Simulation summary

Within HSE06-D3(BJ)//r2SCAN+rVV10, bis(tert-butylimido)bis(dimethylamido)molybdenum adsorbed on methylated amorphous SiO2 (a model of SiOCH), with 2.8 Si-CH3 and 1.4 OH per nm² (1.45 nm² cell) (remark: not checked against measurements; one patch of a glass that a learned potential made; the slab may have a lower form) is found to have a molecular ΔE_ads (negative for binding) of -1.15 eV. Within optB88-vdW//r2SCAN+rVV10, bis(diethylamino)silane adsorbed on amorphous Si3N4 with surface densities of 4.3 NH2 and 4.3 NH per nm² (in-plane cell area 2.33 nm²) (remark: not checked against measurements; one patch of a glass that a learned potential made; the slab has a lower form) is found to have a molecular ΔE_ads (negative for binding) of -1.12 eV. (cyclopentadienyl)tris(dimethylamido)hafnium adsorbed on a full inhibitor layer of octylphosphonic acid (bound by OctPO3H2 → PC8H18O3* + ½ H2; 5.4 per nm²), less one molecule per cell, on bare W(110) (1.48 nm² cell) was studied in r2SCAN+rVV10 (remark: not checked against measurements; the reference layer relaxed to a lower form), where its molecular ΔE_ads (negative for binding) equals -0.68 eV. Within optB88-vdW//r2SCAN+rVV10, tetrakis(dimethylamido)hafnium adsorbed on a full inhibitor layer of pivalic acid (bound by tBuCOOH + OH* → C5H9O2* + H2O; 3.3 per nm²), less one molecule per cell, on amorphous HfO2 with 6.7 OH per nm² (1.19 nm² cell) (remark: not checked against measurements; one patch of a glass that a learned potential made) is found to have a molecular ΔE_ads (negative for binding) of -1.36 eV. Within optB88-vdW//r2SCAN+rVV10, bis(ethylcyclopentadienyl)ruthenium adsorbed on a full inhibitor layer of ethanol (bound by EtOH + OH* → C2H5O* + H2O; 5.4 per nm²) on a-Al2O3 slab with 7.2 surface OH per nm² (in-plane cell area 1.11 nm²) (remark: not checked against measurements; one patch of a glass that a learned potential made; the slab has a lower form) is found to have a molecular ΔE_ads (negative for binding) of -1.00 eV. Within r2SCAN+rVV10, bis(ethylcyclopentadienyl)ruthenium adsorbed on a full inhibitor layer of HCOOH (bound by HCOOH → CHO2* + ½ H2; 5.6 per nm²), less one molecule per cell, on TiN(100) (clean surface) (in-plane cell area 1.78 nm²) (remark: not checked against measurements) is found to have a molecular ΔE_ads (negative for binding) of -0.97 eV. HfI4 adsorbed on a full inhibitor layer of butylphosphonic acid (bound by BuPO3H2 → PC4H10O3* + ½ H2; 5.7 per nm²) on clean (0001) facet of Ru (in-plane cell area 1.57 nm²) was studied in rev-vdW-DF2//r2SCAN+rVV10 (remark: not checked against measurements; the reference layer relaxed to a lower form), where its molecular ΔE_ads (negative for binding) equals -0.50 eV. Within optB88-vdW//r2SCAN+rVV10, MoCl5 adsorbed on a full inhibitor layer of 3-hexyne (bound by hexyne → C6H9* + ½ H2; 3.0 per nm²), less one molecule per cell, on clean (111) facet of Pt (in-plane cell area 1.67 nm²) (remark: not checked against measurements) is found to have a molecular ΔE_ads (negative for binding) of -1.77 eV. Tetrakis(dimethylamido)hafnium adsorbed on a full inhibitor layer of ethanol (bound by EtOH → C2H5O* + ½ H2; 5.9 per nm²) on clean (110) facet of Mo (in-plane cell area 1.54 nm²) was studied in r2SCAN+rVV10 (remark: not checked against measurements), where its molecular ΔE_ads (negative for binding) equals -0.63 eV. Butanethiol adsorbed on Co(0001), with a full layer of H in fcc hollows (0.84 nm² cell) was studied in optB88-vdW//r2SCAN+rVV10 (remark: not checked against measurements), where its molecular ΔE_ads (negative for binding) equals -0.68 eV.